{"compound": "TlScTe2", "space_group": "R-3m", "system": "(0001) surface", "method": "r²SCAN", "specific surface energy [J/m2]": 0.20}